Calculated properties

Formula, Symmetry, Case, Theory, Result
CoPtCu4(11-20) slab, P-3m1, 7.8 Å film, HSE, net spin moment 0.3 μB/atom
GeSi7, P2/c, "point defect P_Ge, 1 in 4", LDA, calculated largest energy gap near the Fermi level 0.488 eV; calculated HOMO-LUMO gap 0.000 eV